1. tetragonal MgGeS2 (space group P4/mmm): DFT-r2SCAN elastic tensor component C44 40.64 GPa, Poisson's ratio νH in the Hill approximation 0.215, polycrystalline P-wave velocity 6.304 km s⁻¹, S-wave velocity of the polycrystalline material 3.798 km s⁻¹, θD from the mean sound velocity 472.1 K
2. tetragonal MoB (molybdenum monoboride) (space group I4_1/amd): PET-OMat-S (machine-learned potential) elastic tensor component C44 169.2 GPa, Poisson's ratio νH in the Hill approximation 0.263, polycrystalline P-wave velocity 7.773 km s⁻¹, S-wave velocity of the polycrystalline material 4.411 km s⁻¹, θD from the mean sound velocity 669.3 K [measured: MoB (phase not stated): Debye temperature = 553 K (calorimetric, low-temperature specific heat)]
3. tetragonal intermetallic Ca5Au4Pb (space group P4/mmm): SevenNet-0 (machine-learned potential) elastic tensor component C44 14.87 GPa, Poisson's ratio νH in the Hill approximation 0.358, polycrystalline P-wave velocity 2.755 km s⁻¹, S-wave velocity of the polycrystalline material 1.296 km s⁻¹, θD from the mean sound velocity 147.3 K
4. tetragonal intermetallic NbV4Pd5 (space group P4/mmm): PET-OMat-S (machine-learned potential) elastic tensor component C44 110.9 GPa, Poisson's ratio νH in the Hill approximation 0.292, polycrystalline P-wave velocity 5.694 km s⁻¹, S-wave velocity of the polycrystalline material 3.086 km s⁻¹, θD from the mean sound velocity 418.9 K